Computed values

We ran r²SCAN on SrSi₆ (space group Cmcm, no. 63) and found that its absorption cross section per unit volume of a small sphere in water from 400 to 700 nm is 7.3 μm²/μm³ and its absorption cross section per unit volume of a small sphere in water from 700 to 1350 nm is 4.6 μm²/μm³.
When Hf₂NiAs₂ (space group P6₃/mmc, no. 194) is calculated with r²SCAN, the absorption cross section per unit volume of a small sphere in water from 400 to 700 nm is 14 μm²/μm³ and the absorption cross section per unit volume of a small sphere in water from 700 to 1350 nm is 4.5 μm²/μm³.
We ran r²SCAN on Ba₃In₄Sn₂ (space group C2/m, no. 12) and found that its absorption cross section per unit volume of a small sphere in water from 400 to 700 nm is 14 μm²/μm³ and its absorption cross section per unit volume of a small sphere in water from 700 to 1350 nm is 5.5 μm²/μm³.
We ran r²SCAN on La₂Pt₃GeSi₄ (space group P4̄m2, no. 115) and found that its absorption cross section per unit volume of a small sphere in water from 400 to 700 nm is 15 μm²/μm³ and its absorption cross section per unit volume of a small sphere in water from 700 to 1350 nm is 5.7 μm²/μm³.
When YZrGa (space group I4/mmm, no. 139) is calculated with r²SCAN, the absorption cross section per unit volume of a small sphere in water from 400 to 700 nm is 22 μm²/μm³ and the absorption cross section per unit volume of a small sphere in water from 700 to 1350 nm is 5.6 μm²/μm³.
We ran r²SCAN on Sr₃Zn₃Si (space group C2/m, no. 12) and found that its absorption cross section per unit volume of a small sphere in water from 400 to 700 nm is 22 μm²/μm³ and its absorption cross section per unit volume of a small sphere in water from 700 to 1350 nm is 8.0 μm²/μm³.
We ran r²SCAN on Ca₂TiIr₄Ge₃ (space group P4̄m2, no. 115) and found that its absorption cross section per unit volume of a small sphere in water from 400 to 700 nm is 13 μm²/μm³ and its absorption cross section per unit volume of a small sphere in water from 700 to 1350 nm is 5.1 μm²/μm³.
We ran r²SCAN on WNi9Ga2 (space group P4/mmm) and found that its absorption cross section per unit volume of a small sphere in water from 400 to 700 nm is 12 μm²/μm³ and its absorption cross section per unit volume of a small sphere in water from 700 to 1350 nm is 2.5 μm²/μm³.
When LaY₄Ag₅ (space group P4/mmm, no. 123) is calculated with r²SCAN, the absorption cross section per unit volume of a small sphere in water from 400 to 700 nm is 31 μm²/μm³ and the absorption cross section per unit volume of a small sphere in water from 700 to 1350 nm is 7.5 μm²/μm³.
When Ba₂PdCu₃Sb₄ (space group P4̄m2, no. 115) is calculated with r²SCAN, the absorption cross section per unit volume of a small sphere in water from 400 to 700 nm is 17 μm²/μm³ and the absorption cross section per unit volume of a small sphere in water from 700 to 1350 nm is 10 μm²/μm³.
We ran r²SCAN on Sc4Ag3In2 (space group C2/m) and found that its absorption cross section per unit volume of a small sphere in water from 400 to 700 nm is 20 μm²/μm³ and its absorption cross section per unit volume of a small sphere in water from 700 to 1350 nm is 6.4 μm²/μm³.
We ran r²SCAN on V5P3 (space group P63/mcm) and found that its absorption cross section per unit volume of a small sphere in water from 400 to 700 nm is 14 μm²/μm³ and its absorption cross section per unit volume of a small sphere in water from 700 to 1350 nm is 4.3 μm²/μm³.
When BaNb₃S₆ (space group P6₃/mcm, no. 193) is calculated with r²SCAN, the absorption cross section per unit volume of a small sphere in water from 400 to 700 nm is 7.4 μm²/μm³ and the absorption cross section per unit volume of a small sphere in water from 700 to 1350 nm is 0.34 μm²/μm³.
We ran r²SCAN on CeZnGe (space group P63/mmc) and found that its absorption cross section per unit volume of a small sphere in water from 400 to 700 nm is 13 μm²/μm³ and its absorption cross section per unit volume of a small sphere in water from 700 to 1350 nm is 3.8 μm²/μm³.
We ran r²SCAN on Sc₃Ru₄Al (space group Pmmm, no. 47) and found that its absorption cross section per unit volume of a small sphere in water from 400 to 700 nm is 17 μm²/μm³ and its absorption cross section per unit volume of a small sphere in water from 700 to 1350 nm is 6.8 μm²/μm³.
When LaAsS (space group Pnma, no. 62) is calculated with r²SCAN, the absorption cross section per unit volume of a small sphere in water from 400 to 700 nm is 11 μm²/μm³ and the absorption cross section per unit volume of a small sphere in water from 700 to 1350 nm is 3.6 μm²/μm³.
When ScRhAgIn (space group F-43m) is calculated with r²SCAN, the absorption cross section per unit volume of a small sphere in water from 400 to 700 nm is 18 μm²/μm³ and the absorption cross section per unit volume of a small sphere in water from 700 to 1350 nm is 8.1 μm²/μm³.
When CaAg₄Al (space group Cmmm, no. 65) is calculated with r²SCAN, the absorption cross section per unit volume of a small sphere in water from 400 to 700 nm is 41 μm²/μm³ and the absorption cross section per unit volume of a small sphere in water from 700 to 1350 nm is 3.1 μm²/μm³.
When Ni₃PtSi₄ (space group Pmm2, no. 25) is calculated with r²SCAN, the absorption cross section per unit volume of a small sphere in water from 400 to 700 nm is 12 μm²/μm³ and the absorption cross section per unit volume of a small sphere in water from 700 to 1350 nm is 5.3 μm²/μm³.
When Pd2SnP (space group Pnma) is calculated with r²SCAN, the absorption cross section per unit volume of a small sphere in water from 400 to 700 nm is 16 μm²/μm³ and the absorption cross section per unit volume of a small sphere in water from 700 to 1350 nm is 4.4 μm²/μm³.
We ran r²SCAN on ordered Hf₀.₅Ti₀.₅Zn (space group P4/mmm, no. 123) and found that its absorption cross section per unit volume of a small sphere in water from 400 to 700 nm is 15 μm²/μm³ and its absorption cross section per unit volume of a small sphere in water from 700 to 1350 nm is 4.0 μm²/μm³.
When Y₂ScCu₆ (space group P6/mmm, no. 191) is calculated with r²SCAN, the absorption cross section per unit volume of a small sphere in water from 400 to 700 nm is 27 μm²/μm³ and the absorption cross section per unit volume of a small sphere in water from 700 to 1350 nm is 3.3 μm²/μm³.
When Nd₂Re₃Si₅ (space group P4/mnc, no. 128) is calculated with r²SCAN, the absorption cross section per unit volume of a small sphere in water from 400 to 700 nm is 11 μm²/μm³ and the absorption cross section per unit volume of a small sphere in water from 700 to 1350 nm is 5.1 μm²/μm³.
When Hf₃Ni₇As₄ (space group C2/m, no. 12) is calculated with r²SCAN, the absorption cross section per unit volume of a small sphere in water from 400 to 700 nm is 13 μm²/μm³ and the absorption cross section per unit volume of a small sphere in water from 700 to 1350 nm is 4.7 μm²/μm³.